Simulation summary

HSE06 on r²SCAN geometries gives an In atom (neighbours O at 2.12, 2.14, 2.20 and 2.25 Å; H at 1.87 Å; nearest metal Zn at 2.98 Å; 1.87 Å from the defect) at an O vacancy holding one H (charge +1; as H on metal; the missing O was bonded to 2 In and 2 Zn; nearest metals In at 2.0 Å, Zn at 2.2 Å, Zn at 2.2 Å, In at 2.6 Å and Zn at 3.2 Å) in amorphous InGaZnO4 (a-InGaZnO4) (remark: such values missed their lab check, which had only other elements; a learned potential made the glass) a ¹¹⁵In nuclear quadrupole coupling constant (C_Q) of 297 MHz and an electric field gradient asymmetry parameter of 0.39.